First-principles data

DFT (r2SCAN) predicts that NiPdZn2 (P4/mmm) has a unscreened plasma energy of free electrons of 6.65 eV, a least unscreened plasma energy over polarisations of 5.63 eV, a lowest plasmon of 11.50 eV, a plasmonic quality −ε1/ε2 at 633 nm of 0.46, a sunlight absorbed by an opaque piece of 35 % and a daylight through a 10 nm film of 30 %.
r2SCAN+rVV10 gives Li2ThBr6 (P-31m) a hole mass (in the ab plane) of 6.1 m_e and a hole mass (along c) of 1.3 m_e.
r2SCAN+rVV10 gives niobium oxytrifluoride (NbOF3) (P4_2/mnm) an energy above hull of 64 meV/atom, a cohesive energy of 5.68 eV/atom and a density of 4.20 g/cm³.
DFT (r2SCAN) predicts that Mg3Al4Ge2 (P-62m) has a shear modulus of 23.4 GPa, a Young's modulus of 63.2 GPa, a Poisson ratio of 0.35, a density of 3.26 g/cm³, a hydrostatic bulk modulus of 69.7 GPa and a universal anisotropy index of 0.32.
r2SCAN+U+rVV10 gives RbCeCo2Cl8 (R-3) a magnetic moment of 0.58 μB per atom.
r2SCAN+U gives CuNiP2O7 (C2) a shear modulus of 58.2 GPa, a Young's modulus of 152 GPa, a Poisson ratio of 0.31, a density of 4.20 g/cm³, a hydrostatic bulk modulus of 123 GPa and a universal anisotropy index of 1.1.
r2SCAN+rVV10 predicts that titanium tetrafluoride (TiF4) (Pnma) has a bulk modulus of 32 GPa.
r2SCAN+rVV10 predicts that Cs2HgSe2 (Pbam) has an electrons per atom (filled shells, Cs 5p) of 6.0, a band centre from the valence band top (filled shells, Cs 5p) of -7.99 eV, an electrons per atom (filled shells, Hg 5d) of 9.9, a band centre from the valence band top (filled shells, Hg 5d) of -6.59 eV, an electrons per atom (filled shells, Se 4p) of 5.1 and a band centre from the valence band top (filled shells, Se 4p) of -0.96 eV.
DFT (r2SCAN) predicts that Gd3NiGa5 (P-62m) has a quadrupole coupling size (Ni) of 12.1 MHz and a highest NQR line (Ni) of 6.07 MHz.
DFT (r2SCAN) gives Ta3RuN (Cmcm) a mean interband ε2 from 800 to 2500 nm of 42.
hybrid DFT (HSE06) gives CaRu2Sb2 (I4/mmm) a calculated band gap of 0.00 eV.
r2SCAN+rVV10 gives C14H8N2O4 (Pc) an energy above hull of 346 meV/atom, a cohesive energy of 5.41 eV/atom and a density of 1.61 g/cm³.